Simulation summary

When unstrained LiF (Fm-3m) is measured, the band gap is 14.2 eV (bulk). DFT-PBE predicts that lithium fluoride (Fm-3m) (uniaxially strained by +0.5% along [001]) has a calculated smallest direct gap of 8.856 eV.

PET-OMat-S (machine-learned potential) gives Ta3Nb5N8 (P3m1) (+3% biaxial strain in the (0001) plane, other dimensions held) an energy relative to the unstrained cell of 44.80 meV/atom and a mean in-plane stress, positive in tension of 20.05 GPa.

DFT-PBEsol predicts that Ag1 Co1 (P-6m2) has a density of states within about 0.2 eV of the Fermi level of 1.176 states/eV per atom, a mean Fermi velocity of 2.961 10⁵ m/s, a spin polarisation near the Fermi level of -74.89 % and a largest spin moment on one atom of 1.874 μB.

DFT-PBEsol predicts that Cl6 La1 Y1 (P-6) (biaxially strained by +3% in the (0001) plane, cell otherwise fixed) (remark: doubtful) has a mean electron effective mass of 4.38 electron masses.

DFT-PBEsol predicts that Cd1 Ga1 In3 O8 Zn1 (R3m) has a lowest optical phonon at the zone centre (negative if imaginary) of 80.64 cm⁻¹.

DFT-PBEsol predicts that a sheet of FeSe (remark: doubtful) has a density of states within about 0.2 eV of the Fermi level of 0.680 states/eV per atom.

MACE-MPA-0 (machine-learned potential) predicts that B3N2P (P63/mmc) (remark: doubtful: it includes the strain energy of another functional's geometry) has a formation energy of -0.13 eV per atom.

DFT-PBEsol predicts that Ga1 N1 P1 Sb1 (P3m1) has a volume of 17.3 Å³ per atom.

vdW-DF-C09 gives 1T-hafnium disulfide (P-3m1) a shear modulus (Hill average) of 32.79 GPa, a Young's modulus (Hill average) of 79.32 GPa, an elastic constant C11 of 153.1 GPa, an elastic constant C12 of 30.10 GPa and an elastic constant C13 of 11.80 GPa.

MACE-MPA-0 (machine-learned potential) predicts that A15 Cr3Ge (remark: without LO-TO splitting) has a highest zone-center phonon frequency of 292 cm⁻¹.

PBEsol+U gives layered perovskite LiLaNb2O7 (I-4m2) a calculated band gap of 1.49 eV.

HSE03 gives O7 Sc1 Si2 Y1 (C2) a calculated smallest direct gap of 6.509 eV.

HSE06@PBE gives Br1 Cl1 Cs2 (C2/m) ((001) biaxial strain, ε = +0.8%) a calculated smallest direct gap of 5.526 eV.

SevenNet-l3i5 (machine-learned potential) gives an atomically thin sheet of Hf1 S2 Te1 a formation energy of -1.08 eV per atom.

HSEsol predicts that Bi1 Cu1 S3 Sr1 (Cmcm) has a calculated band gap of 2.23 eV.

DFT-PBE gives Nb1 O5 Ta1 (P21/m) ((001) biaxial strain, ε = +1.5%) a lattice constant a of 3.930 Å, a lattice constant b of 7.870 Å, a lattice constant c of 6.800 Å, a density of 5.833 g/cm³, a mean distance to the nearest neighbour of 1.951 Å and a shortest distance from Nb to its first shell of neighbours of 1.879 Å.